First-principles data

tetragonal SrAuSn₃ (110) (I4mm, tetragonal) by PBE => vacuum work function 3.64 eV
hexagonal close-packed lead by r2SCAN => magnetization M 0.00 μ_B/atom
negatively charged NV center with three back tin atoms in cubic SiC strained by (−1%, −1%, −2%) by PBE (216 sites) => ZFS parameter D 1175 MHz, contact hyperfine parameter a for ¹³C on site C1 88.9 MHz, ¹³C dipolar hyperfine coupling b at C1 20.2 MHz
CsPbBiF6 (P21/m) by r2SCAN => mean atomic volume 19.0 Å³ per atom
magnesium-doped CuScO₂ with a dopant concentration of 10^20.63 cm⁻³, annealed at 775 °C after growth at 1100 °C, an anion share of 0.53, a copper share of 1 and a hydrogen partial pressure of 10^−2 bar by r2SCAN (remark: hydrogen from H2 or its compound with the anion, whichever gives it the lower chemical potential) => acceptor level measured from the valence-band edge 0.256 eV
Ba3NiPd (R3m) by r2SCAN+rVV10 => formation enthalpy -0.17 eV atom⁻¹
gold in iridium at −0.5 GPa and 400 °C by LDA (remark: positive pressure is hydrostatic tension) => E_bind(sol–vac) 0.157 eV, relaxation volume V_rel of the solute atom 2.47 Å³, attempt frequency Γ0 2.57 THz, common logarithm of the diffusion constant of the solute in cm²/sec -34.92
Au3NbTe4 (P-43m) by r2SCAN+rVV10 => ρ 8.29 g/cm3, decomposition energy ΔEd (compound minus competing phases) -2 meV/atom, cohesion energy 3.77 eV atom⁻¹